DFT results

* NaEu(C₂O₄)(SO₃)·3H₂O (#2): r²SCAN+rVV10 depth of the opposite-spin VBM below the overall VBM 0.14 eV, CBM offset between the two spin channels 3.27 eV
* C₂₆H₂₈CoN₄O₁₂ (#2): r²SCAN+rVV10 mean atoms-in-molecules (AIM) charge on N -1.33 e, mean atoms-in-molecules (AIM) charge on H 0.21 e, mean atoms-in-molecules (AIM) charge on Co 1.42 e, mean atoms-in-molecules (AIM) charge on C 0.50 e, mean atoms-in-molecules (AIM) charge on O -1.24 e